compound & symmetry & case & functional & remark & result \\
\hline
a-GaZnO (Ga:Zn = 1:5) & - & Zn atom (with a share of the trapped electrons; neighbours O at 1.79, 1.83 and 2.50 Å; nearest metal Zn at 2.81 Å; 2.21 Å from the defect) at an O vacancy (charge 0; the missing O was bonded to 1 Ga and 2 Zn; nearest metals Ga at 1.5 Å, Zn at 1.5 Å, Zn at 2.2 Å, Zn at 3.2 Å and Zn at 3.6 Å) & r2SCAN ΔSCF & not checked against measurements; a learned potential made the glass & XPS chemical shift ΔE$_b$ of the Zn 2p level relative to its mean in the defect-free film 0.64 eV \\
Al$_2$O$_3$ layer on the (0001) surface of GaN & - & Al atom (bonded to 4 O at 1.76 to 1.86 Å; 2.1 Å from the defect's centre; 2.2 Å into the amorphous Al2O3 from the interface at the Ga face (0001) of GaN) at an O vacancy with added 2 H (charge +2; 0.9 Å into the amorphous Al2O3 from the interface at the Ga face (0001) of GaN) in a stack & HSE06 & one small model of the interface; the glass has partly ordered & Al IAO charge (ground state) 1.32 e \\
a-GaZnO (Ga:Zn = 1:1) & - & H on metal at an O vacancy holding one H (charge -1; with two electrons trapped on metals) & LAK on r2SCAN geometries & such values missed their lab check, which had only other elements; a learned potential made the glass; some sites may ionize in a larger cell; some sites aren't minima in HSE06; some sites include a lasting rearrangement of the glass & magnitude of the ²H NQCC C_Q, 27-site average 0.073 MHz; min abs(C_Q) for ²H over 27 sites 0.046 MHz; max abs(C_Q) for ²H over 27 sites 0.093 MHz; 1σ spread in the magnitude of C_Q(²H) across 27 sites 0.012 MHz; site-averaged ²H quadrupolar coupling magnitude abs(C_Q) over 3 sites bonded to 1 Ga 0.081 MHz; site-averaged ²H quadrupolar coupling magnitude abs(C_Q) over 4 sites bonded to 2 Ga 0.084 MHz \\
dissociation of adsorbed Si$_3$H$_8$ into adsorbed SiH$_3$SiH$_2$ and SiH$_3$ on the Si-terminated (112) surface of tetragonal MoSi$_2$ carrying 6.5 Br atoms per nm² & - & 1.24 nm² cell & optB88-vdW//rev-vdW-DF2 & the same calculation in rev-vdW-DF2 missed its lab check on clean surfaces' barriers; the surface itself rearranges; the layer rearranges into a higher form than its reference, and a lower one may exist; the layer has a lower arrangement that the search missed; the barrier may be too high, as the path starts above the reactants' lowest state & E$_a$,rev (from separately adsorbed products) 1.80 eV \\
single W adatom on Cu-substituted Ta(110) (Cu in 1/4 of the top layer) & - & - & r2SCAN+rVV10 & the added element's arrangement is assumed & energy change for site exchange with a surface atom -1.974 eV \\
monoclinic ZrO2 & P21/c & Si on Zr's site next to Ta on Zr's site, charge +1 & r2SCAN & such values missed their lab check & ΔE$_B$(O 1s) w.r.t. perfect bulk (initial-state approx., 1 atom, 2.8 Å from defect center) 0.23 eV; ΔE$_B$(O 1s) w.r.t. perfect bulk (initial-state approx., 1 atom, 3.1 Å from defect center) 0.32 eV; ΔE$_B$(O 1s) w.r.t. perfect bulk (initial-state approx., 1 atom, 3.4 Å from defect center) -0.28 eV; ΔE$_B$(O 1s) w.r.t. perfect bulk (initial-state approx., 1 atom, 3.6 Å from defect center) 0.62 eV; ΔE$_B$(O 1s) w.r.t. perfect bulk (initial-state approx., 1 atom, 3.7 Å from defect center) 0.09 eV; ΔE$_B$(O 1s) w.r.t. perfect bulk (initial-state approx., 1 atom, 3.8 Å from defect center) 0.37 eV \\
a shorted capacitor of tetragonal (P4mm) KNbO3 (001) between NbO2-ended SrNbO3(001) electrodes & - & 17 cation planes thick, ending in KO, cubic perovskite SrNbO3 strained to fit the film, started as one domain, polarity named as it started, planes counted from the interface that the polarization points away from & r2SCAN+rVV10 & not checked against measurements; the film split into two opposed domains, so its polarization and field are only means & out-of-plane polar cation–anion displacement δ$_z$ in cation plane 13 -0.07 Å; out-of-plane polar cation–anion displacement δ$_z$ in cation plane 14 -0.14 Å; out-of-plane polar cation–anion displacement δ$_z$ in cation plane 15 -0.11 Å; out-of-plane polar cation–anion displacement δ$_z$ in cation plane 16 -0.18 Å; out-of-plane polar cation–anion displacement δ$_z$ in cation plane 17 -0.19 Å \\
single In adatom at a close-packed step of fcc Co(100) & - & - & RPBE & the same calculation in r2SCAN+rVV10 missed its lab check on barriers & E$_d$ on the upper terrace (hop mechanism) 0.198 eV; energy barrier for hops parallel to the step, at its lower edge 0.133 eV; step-descent barrier by hopping, from the upper step edge 0.328 eV; saddle-point energy for hopping down the step relative to the terrace-diffusion saddle point 0.193 eV; step-descent barrier by exchange, from the upper step edge 0.883 eV; Schwoebel barrier for exchange at the step edge (descent saddle less terrace saddle) 0.748 eV \\
Mo((CH$_3$)$_3$CN)2Cl$_2$* -> Mo((CH$_3$)$_3$CN)Cl$_2$* + (CH$_3$)$_3$CN* on Mo(110) with 24.0×10¹⁴ B cm⁻² preadsorbed & - & 1.75 nm² cell & harmonic transition-state theory on rev-vdW-DF2 & this method missed its lab check on clean surfaces' barriers; the barrier may be far too high, as the path may not begin at the reactant's lowest pose; the search may have missed a lower arrangement of the layer; may be too fast, as any rise to the separated fragments isn't counted & log10 of the reactive sticking coefficient at 300 °C 0.0 \\
clean (10-10) surface of β-Si$_3$N$_4$ & - & Cl atom (in AlCl; bonded to Al) of reacted AlCl3 (split into AlCl (on N) and 2 × Cl (on Si)), coverage 0.76 per nm² & PBEsol ΔSCF on r2SCAN+rVV10 geometries & not checked against measurements; other products may be lower & ΔBE(Cl 2p3/2) vs. Cl bonded to Al in AlCl$_3$(g) -1.33 eV \\
protolytic elimination of CH$_4$ from Ta(CH$_3$)Cl$_2$I$_2$ + HI to form TaCl$_2$I$_3$ in the gas phase & - & - & r2SCAN-D4//ωB97X-D3(BJ) & the same calculation in ωB97M-V missed its lab check on transition metals' reaction enthalpies & heat of reaction ΔH at 298 K -126.8 kJ mol⁻¹ \\
indium gallium zinc oxide & P2/m & magnesium–tungsten defect pair (Mg$_{Zn}$–W$_{In}$), Ga and Zn ordered in rows, charge +1, spin 1, on the In site with 6 O at a mean 2.19 Å, about C1 symmetry, nucleus: In with 6 O at 2.14 to 2.24 Å, 3.34 Å from the atom with the most spin, mean of 2 alike & r2SCAN on HSE06 geometries & sensitive to the k-mesh & C$_Q$(¹¹⁵In) 147 MHz; N↑ − N↓ in the atom's Voronoi cell 0.021 electrons \\
diamond cubic Si & Fd-3m & Ga on Si's site next to a vacancy of Si, in its lowest form at each charge & HSE06 & - & defect level E(+1/0) − E$_v$, hydrostatic strain with ΔV/V₀ = -1.5% 0.226 eV; defect level E(+1/0) − E$_v$, hydrostatic strain with ΔV/V₀ = +1.5% 0.312 eV; E$_v$-referenced +1/0 charge-state transition energy at +2% biaxial strain in the (001) plane, most favourable orientation 0.113 eV; (+1/0) charge transition level above the VBM at -1% strain under uniaxial stress along [110], most favorable defect orientation 0.095 eV; (+1/0) charge transition level above the VBM at +1% strain under uniaxial stress along [110], most favorable defect orientation 0.207 eV \\
reaction Ru(C6H6)(chd)* → Ru(C6H6)* + chd* on Al-terminated RuAl(100) precovered with 1.2 chd per nm² & - & 1.61 nm² cell, chd: 1,3-cyclohexadiene & harmonic transition-state theory on RPBE//rev-vdW-DF2 & no saddle, and the path may rise further; may be too fast, as any rise to the separated fragments isn't counted; the reactant is unbound in this method, so this means little & log10 of the forward rate coefficient in s⁻¹ at 200 °C -28.8; log10 of the forward rate coefficient in s⁻¹ at 300 °C -21.7; log10 of the forward rate coefficient in s⁻¹ at 400 °C -16.6 \\
clean Pd(111) surface after uptake of 15.3 O atoms/nm² & - & 0.79 nm² cell & r2SCAN+rVV10 & a rebuilt layer, which a real surface needn't reach; its electronic state is in doubt; r2SCAN+rVV10's magnetism here may be an artefact & avg. Bader charge of added O (bonded to 4 Pd, ≥1 of them > 0.6 Å above it) -0.89 e; average O-Pd bond length for added O bonded to 4 Pd (at least one of them more than 0.6 Å above the O) 2.000 Å \\
gas-phase ion-pair formation e⁻ + MoCpCl(CO) → MoCpCl⁻ + CO⁺ + e⁻ & - & - & CCSD(T)//ωB97X-D3(BJ) & not checked against measurements; some of this molecule's thresholds have a large triples correction & thermodynamic threshold energy at 0 K 14.32 eV \\
α-cristobalite SiO$_2$(101) slab bearing 4.9 single silanols (≡Si-OH) per square nanometer of surface & - & band of the rock of CH3 bonded to Si (the highest in wavenumber of 3 such; 3 modes per cell) at the reacting site before the step O-SiMe3* + MgCp2 → O-Mg(C5H5)* + Si(C5H5)Me3 (earlier: SiMe3(NMe2) binds at O-H and loses NMe2 as HNMe2), 1.6 nm² cell & r2SCAN+rVV10 & such values missed their lab check in r2SCAN+rVV10 & position of the band's lowest-lying mode in the harmonic approximation 852 cm^-1; harmonic vibrational frequency of the band's highest mode 876 cm^-1; harmonic frequency (E ⊥ surface) 875 cm^-1; ω$_{harm}$ (E ∥ surface) 855 cm^-1 \\
nickel disilicide & Fm-3m & lithium substituting for silicon, rich limits set by the pure elements or spontaneous vacancies, ignoring other compounds & optB86b-vdW on r2SCAN geometries & not checked against measurements; may not be converged with the cell's size & dissolution energy of Li from bulk Li (Ni-rich) -1.40 eV; dissolution energy of Li from bulk Li (Si-rich) -0.91 eV \\
4H-SiC(0001) with each outermost Si capped by one OH & - & Zr atom (bonded to 4 N, and to O of the surface) of intact adsorbed Zr(NMe2)4, coverage 1.02 per nm² & HSE06 ΔSCF on r2SCAN+rVV10 geometries & its lab check passed, but had no case like this; an idealized termination; its calibration, in a metal, may not carry over; at best metastable, as a reacted form is lower; less sure for a transition metal in a compound & binding energy E$_b$ of the zirconium 3d5/2 level with respect to the vacuum level of the surface without adsorbates (calibrated to one measured line) 185.35 eV \\
the reaction Si3H8* → SiH3SiH2SiH2* + H* on Si-terminated Mo3Si(110) precovered with 3.0 CO per nm² & - & 1.35 nm² cell & optB88-vdW//rev-vdW-DF2 & the same calculation in rev-vdW-DF2 missed its lab check on clean surfaces' barriers; it may split as it lands & forward barrier E$_a$,fwd, referenced to the adsorbed reactant 0.21 eV \\
β-Ga2O3 & C2/m & Li on Ga's site next to Ti on Ga's site, charge +2, spin 3/2, on the Ga site with 4 O at a mean 1.84 Å and the Ga site with 6 O at a mean 2.00 Å, about Cs symmetry, nucleus: Ga with 6 O at 1.93 to 2.05 Å, 2.03 Å from the atom with the most spin, mean of 2 alike & r2SCAN on HSE06 geometries & the ground state is unsure & ⁶⁹Ga quadrupole coupling constant 11.9 MHz; N↑ − N↓ in the atom's Voronoi cell -0.008 electrons \\
activated complex in the gas-phase protolytic reaction between Mo(CH$_2$CHCH$_2$)$_4$ and HCl that yields Mo(CH$_2$CHCH$_2$)$_3$Cl and CH$_3$CHCH$_2$ & - & singlet path, step 1 of 2 & ωB97X-D3(BJ) & - & imaginary frequency magnitude 1094 cm^-1; overall charge on the first reactant's atoms by Hirshfeld (stockholder) partitioning 0.34 e \\
C on Si's site near the interface of SiO2 on 4H-SiC(11-20) & - & 0.6 Å into the amorphous SiO2 from interface 2, at a site bonded to 1 C + 3 O, Fermi level at the VBM of 4H-SiC, against graphite and Si & HSE06 & one site in one model; involves a charge that breaks a bond of the interface's own; not checked against measurements & formation energy of the defect with charge q = -1 7.92 eV \\
the aqueous cleavage of the Ge-O bond of Ge(OH)3-OGe(OH)3 (a cluster model of GeO2) by oxalic acid & - & 3 further explicit waters, etchant at 1 mol/L, associative path & PBE0-D3(BJ)/SMD//B3LYP-D4 & this method missed its lab check; the change with temperature is unreliable & common logarithm of the transition-state theory (TST) rate per bond per second in 1 molar etchant at 80 °C 3.5 \\